Computed values

Q: What does r2SCAN+rVV10 give for (3-aminopropyl)triethoxysilane adsorbed on bare Ru(0001) (coverage 0.63 per nm², intact)?
A: The shortest bond from adsorbate O to surface Ru is 2.31 Å, the shortest bond from adsorbate N to surface Ru is 2.24 Å, the shortest bond from adsorbate H to surface Ru is 1.96 Å, the largest change in C-H bond length on adsorption is 0.041 Å, the largest change in C-O bond length on adsorption is 0.028 Å and the largest change in Si-O bond length on adsorption is 0.020 Å.

Q: What does r2SCAN+rVV10 give for hexafluoroacetylacetone (enol) adsorbed on bare RuAl(110) (coverage 1.00 per nm², intact)?
A: The shortest bond from adsorbate O to surface Ru is 2.20 Å, the shortest bond from adsorbate C to surface Ru is 2.09 Å, the shortest bond from adsorbate O to surface Al is 1.92 Å, the largest change in C-O bond length on adsorption is 0.138 Å, the largest change in C-C bond length on adsorption is 0.080 Å and the largest change in O-H bond length on adsorption is -0.041 Å.

Q: What does rev-vdW-DF2 give for HCOOH adsorbed at the bare (110) facet of RuO₂ (coverage 0.85 per nm², intact) (remark: at best metastable, as a reacted form is lower in r2SCAN+rVV10)?
A: The shortest bond from adsorbate O to surface Ru is 2.12 Å.